Calculated properties

r2SCAN molecular dynamics run on pristine monoclinic HfO₂(1̄11), one impact of a neutral 50 eV Ne atom, normally incident, aimed 0.80 Å from O at depth 1.2 Å and 1.59 Å from Hf at depth 1.2 Å, substrate temperature 0 K, depths relative to the highest substrate atom, negative above it (remark: one trajectory, not a mean) finished: kinetic energy of the slab (at 0.6 fs) = 0.00 eV, kinetic energy of the slab (at 3.6 fs) = 0.00 eV, kinetic energy of the slab (at 6.5 fs) = 0.00 eV, kinetic energy of the slab (at 9.5 fs) = 0.02 eV, kinetic energy of the slab (at 12.7 fs) = 1.37 eV, kinetic energy of the slab (at 14.1 fs) = 4.95 eV
r2SCAN molecular dynamics run on clean Si(100)-p(2×2) asymmetric-dimer surface after addition of 13.5 F/nm², one impact of a neutral 15 eV Ar atom, perpendicular incidence, impact site 0.1 Å from the centre of the largest hollow among the top atoms, path missing F (0.5 Å below the top) by 1.44 Å and Si (3.5 Å below the top) by 0.89 Å, slab temperature 0 K, depth origin at the host's highest atom, increasing downward (remark: one trajectory, not a mean) finished: kinetic energy of the slab (at 51.2 fs) = 2.78 eV, kinetic energy of the slab (at 62.1 fs) = 2.20 eV, kinetic energy of the slab (at 67.8 fs) = 2.51 eV, kinetic energy of the slab (at 94.8 fs) = 4.09 eV, kinetic energy of the slab (at 184.8 fs) = 6.97 eV, kinetic energy of the slab (at 247.8 fs) = 6.62 eV